DFT results

compound & space group & case & theory & remark & largest local spin magnetic moment μ_spin [Bohr magnetons] \\
\hline
Ba2LaCo2TaO8 & P4/mmm, No. 123 & neutral La_Ba, 28-atom cell & r2SCAN meta-GGA & - & 2.357 \\
LaVO3 & - & (100)-cut slab, about 8 Å thick, with S for the outermost O & HSEsol & - & 1.591 \\
sinoite (Si2N2O) & - & Nb_Si, 1 in 16 & WC & doubtful: differences from other cells or methods may come from unequal k-meshes, smearings or other settings & 0.673 \\
α-AgGaO2 & R-3m, No. 166 & Mo_Ga, 1 in 7 & r2SCAN meta-GGA & doubtful: two programs disagree under PBEsol & 2.402 \\
MnN4H8Cl2 & C2/m, No. 12 & - & optB86b-vdW+U & - & 4.624 \\
(110) beta-Co2As2O7 surface & - & 9.9 Å film & DFT (PBEsol) & - & 2.526 \\
InNiO3 & Pnma & (001) surface, 5.1 Å film & HSE06 hybrid DFT & - & 0.953 \\
(010) HfMnO4 surface & P2/c, No. 13 & 10.3 Å film & HISS & not the ground state & 2.702 \\
(010) TbSeO3Cl surface & Pnma, No. 62 & 3.5 Å film & HSE06 hybrid DFT & - & 5.872 \\
PdCoNiRhO6 & R3, No. 146 & - & HSE06 hybrid DFT & - & 1.689 \\
MgMnBi2S4Cl2 & C2/m & - & r2SCAN meta-GGA & not the ground state & 4.446 \\
ZnSnGe2O7 & C2, No. 5 & neutral Zn_Ge, 33-atom cell & r2SCAN meta-GGA & doubtful: the run may have ended in a false, metastable or unconverged electronic or spin state & 0.334 \\